DFT results

Compound  Case  Theory  Hydrogen–hydrogen bond length in the adsorbate [angstrom]
H$_2$ on the Al/Ni-terminated (110) surface of NiAl at an initial Al(CH$_3$) coverage of 7.5 nm⁻²  0.94 nm² surface supercell  rev-vdW-DF2  0.75